Calculated properties

Crystal	Symmetry	Method	Result
AgZnNiF6	C2/c	r2SCAN+U	average on-site IFC (Ag) 181 N/m; average on-site IFC (Zn) 182 N/m; average on-site IFC (Ni) 253 N/m; average on-site IFC (F) 107 N/m
alpha-Na2MgPb	-	r2SCAN	average on-site IFC (Na) 24 N/m; average on-site IFC (Mg) 52 N/m; average on-site IFC (Pb) 63 N/m